First-principles data

| Crystal | Symmetry | System | Theory | Remark | Energy relative to the Pm order [meV/atom] |
|---|---|---|---|---|---|
| Pt2SSe3 | C2/m | - | SevenNet-0 (machine-learned potential) | doubtful: it includes the strain energy of another functional's geometry | -6.385 |
| ordered Mg0.25Zn0.75O | Cc, no. 9 | - | LAK | doubtful: it includes the strain energy of another functional's geometry | -0.250 |
| W3Mo5N8 | Pmm2 | Pmm2 order with 56% unlike pairs | GGA-PBEsol | doubtful: it includes the strain energy of another functional's geometry | -0.332 |
| GaAl2BN4 | Fmm2 | - | GGA-PBEsol | doubtful: it includes the strain energy of another functional's geometry | 0.729 |
| ordered Ga0.75Al0.25Sb | P1, no. 1 | Cm configuration, 42% heteroatomic pairs | HSE | doubtful: it includes the strain energy of another functional's geometry | 0.010 |
| Ga4Sb3Bi | P1, no. 1 | Cm configuration, 42% heteroatomic pairs | PET-OMat-S+D3(BJ) (machine-learned potential) | - | 0.378 |
| GaAlN2 | P4/mmm | - | GGA-PBEsol | - | 10.66 |
| ordered MgS0.25Se0.75 | Cm, no. 8 | Cm configuration, 42% heteroatomic pairs | MACE-MPA-0 (machine-learned potential) | - | 0.401 |
| ordered SnS0.25Se0.75 | Cc, no. 9 | - | HSE | doubtful: it includes the strain energy of another functional's geometry | 2.841 |
| GaAl3N4 | Cm | Cm order with 42% unlike pairs | DFT-LDA | doubtful: it includes the strain energy of another functional's geometry | 0.442 |
| Al2In2SbPAs2 | P1, no. 1 | P1 configuration, 56% heteroatomic pairs | r2SCAN+D3(BJ) | doubtful: it includes the strain energy of another functional's geometry | 2.724 |
| Bi2Sb2Se3STe2 | Cm | - | PBEsol+D3(BJ) | doubtful: it includes the strain energy of another functional's geometry | -0.993 |
| ordered CdS0.5Se0.5 | Cm, no. 8 | - | GGA-PBEsol | doubtful: it includes the strain energy of another functional's geometry | 3.177 |
| Al2RhRu | P2/m, no. 10 | P2/m site ordering | DFT-LDA | doubtful: it includes the strain energy of another functional's geometry | 3.731 |
| ordered GeS0.25Se0.75 | Cm, no. 8 | - | r²SCAN | doubtful: it includes the strain energy of another functional's geometry | -0.653 |
| MgZnO2 | Cm | P3m1 order | rigid-ion Morse (force field) | - | 0.471 |